{"formula": "wurtzite aluminum nitride", "sg": "P63mc, #186", "case": "pair made of substitutional beryllium on the aluminum site and a nitrogen vacancy, charge state -1, Cs symmetry", "xc": "RPBE at r2SCAN's lattice", "average distance between the defect Be atom and 3 neighboring N atoms [Å]": 1.714}